When Mn1 Rh1 Te1 (F$\bar{4}$3m) is calculated with r2SCAN meta-GGA, the log moment slope with log volume is 0.32 and the hydrostatic bulk modulus is 114 GPa.
We ran r2SCAN meta-GGA on Ag3 As2 O8 (P2$_{1}$/c) and found that its volume is 13.6 Å³ per atom.
We ran r2SCAN+rVV10 on Cs3 I4 N1 O3 Zn1 (Pnma) and found that its electrons per atom (filled shells, I 5p) is 5.6, its band centre from the valence band top (filled shells, I 5p) is -0.94 eV, its electrons per atom (filled shells, O 2p) is 4.5 and its band centre from the valence band top (filled shells, O 2p) is -3.38 eV.
When Ge2 Sb2 Sr5 (Cmce) is calculated with r2SCAN+rVV10, the energy above hull is 66 meV/atom, the cohesive energy is 3.57 eV/atom, the density is 4.51 g/cm³ and the formation energy with spin-orbit coupling is -0.963 eV/atom.
We ran r2SCAN+rVV10 on As1 Te5 (Cmmm) and found that its permittivity at 633 nm (ε1) is -28 and its permittivity at 633 nm (ε2) is 15.
We ran r2SCAN meta-GGA on Al4 V2 Zr1 (I4/mmm) and found that its interband ε2 (3 eV) is 13 and its interband ε2 (5 eV) is 12.
When Ba2Pd4Sn3 (Cmce) is calculated with r2SCAN meta-GGA, the reflectance (450 nm) is 41 %, the reflectance (550 nm) is 43 %, the reflectance (633 nm) is 53 % and the reflectance (650 nm) is 54 %.
When Cs2RbPu3F12 (R-3m) is calculated with HSE06 hybrid DFT, the calculated least direct gap is 3.11 eV.
We ran r2SCAN meta-GGA on N2 S3 Sm4 (C2/m) and found that its field gradient Vzz (N) is -1.82 ×10²¹ V/m², its field gradient's asymmetry (N) is 0.12, its quadrupole coupling size (N) is 0.901 MHz and its highest NQR line (N) is 0.703 MHz.
When Pd1 Pt2 Sc3 (P$\bar{3}$m1) is calculated with r2SCAN meta-GGA, the interband ε2 (3 eV) is 3.3 and the interband ε2 (5 eV) is 18.
When Ba1 Ca1 Pt1 Sr2 (P4/mmm) is calculated with r2SCAN meta-GGA, the electrons outside the atoms per formula unit is 0.26.
We ran r2SCAN meta-GGA on Ho2 Ni1 Sn6 (Cmmm) and found that its energy of formation is -0.48 eV per atom.
We ran r2SCAN meta-GGA on C2 N1 Nb4 Sn1 (P$\bar{6}$m2) and found that its energy of formation is -0.69 eV per atom.
When Co3 Cs2 S4 (Ibam) is calculated with r2SCAN meta-GGA, the mean Bader charge (Cs) is 0.81 e, the mean Bader charge (Co) is 0.86 e and the mean Bader charge (S) is -1.05 e.
We ran r2SCAN+rVV10 on Bi1 Cs3 S9 U2 (P$\bar{3}$m1) and found that its distance to the next valence band is 0.00 eV.
We ran r2SCAN+rVV10 on NiC$_{2}$N$_{2}$H$_{4}$S$_{4}$ (P2$_{1}$/c) and found that its mean electron mass is 5.30 electron masses.
When I1 Ir1 Na1 O6 (P312) is calculated with r2SCAN meta-GGA, the calculated band gap is 0.36 eV.
When Al3 Fe1 Ru2 (P4/mmm) is calculated with r2SCAN meta-GGA, the mean Bader basin volume (Fe) is 16.1 Å³, the mean Bader basin volume (Ru) is 22.9 Å³ and the mean Bader basin volume (Al) is 5.8 Å³.
We ran r2SCAN meta-GGA on Er1 Pd2 Sn1 (Fm$\bar{3}$m) and found that its bulk modulus is 124 GPa.
We ran r2SCAN meta-GGA on Au1 Cu1 Sb1 Te1 (R$\bar{3}$m) and found that its states at Fermi level with spin-orbit coupling is 0.47 per eV per atom.
We ran r2SCAN meta-GGA on recoil-free γ-ray resonance absorption by ruthenium-99 in B8 Nb7 Ru6 (P6/m) and found that its isomer shift against Ru metal (Ru) is -0.14 mm/s, its quadrupole coupling (Ru) is 0.57 mm/s, its field gradient Vzz (Ru) is 7.39 ×10²¹ V/m² and its field gradient's asymmetry (Ru) is 0.92.
We ran r2SCAN meta-GGA on CeEuCo2Ge2C (Cm) and found that its energy of formation is -0.51 eV per atom.
When Cr1 O6 Ta1 Y1 (P$\bar{3}$1c) is calculated with r2SCAN+U, the effective density of valence states at 300 K is 9.4e+20 per cm³, the distance to the next valence band of its spin is 0.00 eV and the distance to the valence top of the other spin is 0.84 eV.
We ran r2SCAN meta-GGA on EuThF6 (Cmme) and found that its electron density of states mass is 18 m_e, its effective density of conduction states at 300 K is 1.9e+21 per cm³, its distance to the next conduction band of its spin is 0.02 eV, its distance to the conduction bottom of the other spin is 0.00 eV and its distance to the next valence band of its spin is 0.00 eV.
We ran r2SCAN meta-GGA on Mg1 Pt1 Sm1 (P$\bar{6}$2m) and found that its permittivity at 633 nm (ε1) is -2.2 and its permittivity at 633 nm (ε2) is 20.
When RuPO4 (Cmcm) is calculated with r2SCAN meta-GGA, the shear modulus is 62.6 GPa, the Young's modulus is 163 GPa, the Poisson ratio is 0.30, the density is 4.97 g/cm³, the hydrostatic bulk modulus is 124 GPa and the universal anisotropy index is 0.67.
When Nb2Pt9Zn (P4/mmm) is calculated with r2SCAN meta-GGA, the energy of formation is -0.62 eV per atom.
We ran r2SCAN meta-GGA on Si1 V2 (Pnma) and found that its elastic constant (C44) is 102 GPa, its elastic constant (C55) is 87.9 GPa and its elastic constant (C66) is 131 GPa.
When magnesium manganite (Imma) is calculated with HSE06 hybrid DFT, the sizes of the largest moments within atomic spheres (Mn) is 3.95 μB.
We ran r2SCAN meta-GGA on SmZrF7 (P21) and found that its elastic constant (C46) is 2.8 GPa.
We ran r2SCAN + SOC on LiMgIrH6 (P-43m) and found that its r2SCAN gap with the coupling is 3.86 eV.
When B2 MgAg (Pm-3m) is calculated with r2SCAN meta-GGA, the nearest neighbours (Mg–Ag) is 2.86 Å.